Q: What does ωB97M-V/SMD//B3LYP-D4 give for the second TS in the In-As bond-breaking reaction of the InAs model cluster In(OH)2(H2O)-AsH2 with OH⁻(aq) (6 further explicit waters, etchant at 1 mol/L, hydrolysis; at this point: H transfer)?
A: The In-As Wiberg bond order (bond to the leaving group) is 0.04, the net atomic charge of the indium centre from intrinsic atomic orbitals is 1.55 e and the q_IAO(leaving As) is -0.37 e.